First-principles data

At the PET-OMAD-S (machine-learned potential) level, wurtzite SnC shows a formation energy of 0.75 eV/atom.
According to SevenNet-l3i5 (machine-learned potential), PbLiOF (P4/nmm) (remark: without LO-TO splitting) has a highest Γ-point phonon frequency of 552 1/cm.